{"compound": "melt-quenched amorphous InGaZnO4 (quench rate 3 K/ps)", "system": "In atom (bonded to 5 O; 3.03 Å from the defect) at interstitial H (charge +1; as a hydroxyl; nearest metals Ga at 2.3 Å, Ga at 2.7 Å, In at 2.8 Å, Zn at 2.9 Å and In at 3.0 Å)", "method": "LAK on r2SCAN geometries", "remark": "such values missed their lab check, which had only other elements; a learned potential made the glass; includes a lasting rearrangement of the glass", "quadrupole coupling C_Q of ¹¹⁵In [MHz]": 129}